Computed values

Q: What does DFT-PBEsol give for V3TiRh2 in P4mm?
A: The enthalpy of formation is -0.34 eV per atom.

Q: What does PET-OMat-S (machine-learned potential) give for RuPSe in P21/c (+0.75% biaxial strain in the (001) plane)?
A: The elastic strain energy is 2.277 meV per atom and the average in-plane normal stress (+ tensile, − compressive) is 2.826 GPa.

Task: estimate the DFT (LDA) result for IrSeF in R3m.
Answer: theoretical bandgap 1.10 eV

Q: What does DFT-HSE06 give for FeSbV in P63/mmc, no. 194 (-3% uniaxial deformation along [1-100])?
A: The DOS near EF (about ±0.2 eV) is 0.429 states/eV per atom.

Task: estimate the MACE-MPA-0+D3(BJ) (machine-learned potential) result for AcAgOSe in P4/nmm, no. 129 (under biaxial strain of +1.5% in the (110) plane).
Answer: average in-plane normal stress (+ tensile, − compressive) 2.071 GPa

Q: What does DFT-r2SCAN give for Al3Cu4W in I4/mmm, no. 139?
A: The mass per unit volume is 8.214 g/cc, the mean distance to the closest neighbouring atom is 2.540 angstrom, the lattice parameter a is 3.853 angstrom, the unit-cell parameter c is 14.13 angstrom and the ⟨dNN⟩ (Cu site, 8-fold coordination) is 2.615 angstrom.

Q: What does rSCAN give for Al6As4InSb3 in C2/m, no. 12?
A: The DOS near EF (about ±0.4 eV) is 0.337 states/eV per atom.

Q: What does DFT-PBEsol give for Ag2ICl in P4/mmm?
A: The compression modulus is 51 GPa.